First-principles data

Calculations on tetragonal Mg4SrGe3 (No. 123) with DFT-r2SCAN yield a cell parameter a of 4.538 Å and a c lattice constant of 8.775 Å.

Calculations on silicon replacing germanium (next to 3 Ir) in hexagonal RhIrMg4Ge2 (No. 187) (1 out of 8) with DFT-r2SCAN yield a cell parameter a of 4.252 Å, a c lattice constant of 8.790 Å, an average bond length at the dopant site (3 nearest neighbors) of 2.400 Å and a ΔV/V (per-atom volumes) of -0.493 %.

Calculations on BiSbP2S2 (P1) with HSE06+D3 yield a cell parameter a of 4.592 Å, a unit-cell edge length b of 6.123 Å, a c lattice constant of 6.714 Å, a density of 4.634 g cm⁻³, an average nearest-neighbor distance of 2.256 Å and a mean interatomic distance between antimony and its 2 nearest neighbouring atoms of 2.513 Å.

With DFT-r2SCAN, we obtain for tin replacing lithium in alpha-Li2O (x_Sn = 3.12%) a cell parameter a of 4.690 Å, an average bond length at the dopant site (4 nearest neighbors) of 2.352 Å and a ΔV/V (per-atom volumes) of 7.892 %.